Simulation summary

When a two-dimensional structure of ordered W0.5Mo0.5S1.5Te0.5 [Pm] (2L) is calculated with PBE0@PBE, the theoretical Eg is 1.82 eV.
When ScInAlN3 [P3m1] is calculated with AM05, the theoretical Eg is 1.63 eV.
When ordered Ga0.5Al0.5BN2 (11-20) [P3m1] (4.3 Å thick film) is calculated with LDA, the theoretical Eg is 1.51 eV.
When Ni2AlAs (010) [Pmc2_1] (17.0 Å thick film) is calculated with PBE, the theoretical Eg is 0.00 eV.